Calculated properties

Calculations on the (0001) facet of Zr₆NiAs₂ in P6̄2m, #189 (terminated by Zr₃Ni over Zr₃As₂) with r2SCAN meta-GGA yield a WF of 3.55 eV.
Calculations on the (110) facet of Y₂Ni₂Au in Cmmm, #65 (terminated by Y over Ni) with r2SCAN meta-GGA yield an average surface stress (fxx + fyy)/2 (positive in tension) of 1.3 N/m.
With r2SCAN meta-GGA, we obtain for the (110) surface of Cs3TbF6 in Fm-3m (ending in 2 F over Cs3TbF2) an outward relaxation of surface F atoms relative to the slab center of -0.55 Å.
Calculations on the (11-1) surface of YTaO4 in P21/c (ending in O over O and O, from the bulk band edges) with HSE06 hybrid DFT yield an electron affinity (EA) of 3.48 eV.